| Compound | System | Functional | Remark | Result |
|---|---|---|---|---|
| monoclinic (P21/c) HfO2 with Ta on 3.12% of the cation sites and N on 1.56% of the anion sites | stress-free, one quasi-random Hf31TaO63N cell | HSE06 | not checked against measurements | smallest pseudocubic lattice constant 5.122 angstrom; bpc (apc ≤ bpc ≤ cpc) 5.168 angstrom; longest edge of the pseudocubic cell 5.302 angstrom |
| gas-phase dissociation c-C6H12 → C6H11 (SMILES [CH]1CCCCC1) + H | parent molecule: cyclohexane | B2GP-PLYP-D3(BJ)//ωB97X-D3(BJ) | not checked against measurements | bond dissociation energy at 0 K 4.09 eV |
| c-boron phosphide | interstitial nitrogen atom (N_i), charge state +1, free-carrier scattering neglected, defect concentration 1 × 10²⁰ cm⁻³, T = 300 K, RTA | r2SCAN + T-matrix and Boltzmann transport | this method missed its lab check on dopants that give free carriers | ν at 50% cumulative κL 3.4 THz; Λph at 50% cumulative κph 750 nm |
| BN* → B* + N* on Rh(211) | - | RPBE//rev-vdW-DF2 | - | activation barrier relative to the adsorbed reactant 1.09 eV |
| amorphous silicon oxyfluoride (SiOF) whose F atomic fraction is 7% (represented by Si36F8O68) | reaction Si-O + NH3 → Si-NH2 + H-O of one molecule with one Si-O bond, in the final state of the reaction at Si in 4-fold O coordination, cleaving a typical 1.62 Å bond to O that linked 2 Si at an angle of 150° | r2SCAN+rVV10 | the glass is a bond-switching model | net atomic charge on the attacked Si (Bader) 3.24 e; net Bader charge on the departing O -1.50 e; Bader charge q of the N from the incoming molecule -1.65 e; Bader charge of the transferred hydrogen 0.66 e |
| hydroxylated monoclinic ZrO2(-111) with 4.5×10¹⁴ cm⁻² bridging OH groups | reaction OH* + aniline → NHPh* + H2O (surface group's replacement), 1.33 nm² surface cell | r2SCAN+rVV10 | - | transition-state interatomic distance of the H–O bond made in the reaction 1.17 angstrom; transition-state interatomic distance of the Zr–N bond made in the reaction 2.34 angstrom; transition-state interatomic distance of the N–H bond broken in the reaction 1.36 angstrom; TS bond length of the shorter of the two Zr–O bonds that are cleaved 2.23 angstrom; transition-state interatomic distance of the Zr–O bond broken in the reaction, larger of two values 3.53 angstrom; lower bound on ν‡ (imaginary mode, absolute value) 538 cm⁻¹ |
| hydroxylated anatase TiO2(001), with 4.7 terminal OH per nm², after replacing 3.1 OH per nm² by Cl | reaction OH(surface) + HCl(g) → Cl(surface) + H2O(g), 1.28 nm² surface cell | r2SCAN+rVV10 | not checked against measurements | mean reaction energy between zero coverage and this coverage -0.05 eV; ΔEr averaged over the coverage interval starting at 1.6 nm⁻² and ending at this coverage -0.04 eV |
| C dangling bond back-bonded to three Si atoms near the interface of SiO2 on the polar (0001) and (000-1) faces of 4H-SiC | 0.8 Å into the 4H-SiC from interface 2, the C face, (000-1), of 4H-SiC against SiO2, total charge +1, reaction: C-H → bare C + H in a nearby bond | r2SCAN | one path at one site in one model; only H's modes are counted; the same calculation in HSE06 missed its lab check | vibrational zero-point term in the forward activation barrier for ¹H -0.137 eV; ZPE(TS) − ZPE(initial state), D isotope -0.097 eV; ΔZPE of the reverse barrier with hydrogen -0.121 eV; ΔE_ZPE,rev (D) -0.085 eV; ZPE(final state) − ZPE(initial state), H isotope -0.016 eV; ΔZPE of reaction for D -0.012 eV |